Simulation summary

YTi2S4I (P4/mmm) | r2SCAN | density of electronic states g(E) within roughly 0.2 eV on either side of the Fermi level: 0.584 states/eV per atom